Ca₂La₂InSnGe₄ (space group #10) by HSE06 (remark: doubtful: it includes the strain energy of another functional's geometry) -> La₄InSnGe₄–Ca₄InSnGe₄ mixing energy (P4/m endmembers as reference) -17.07 meV per atom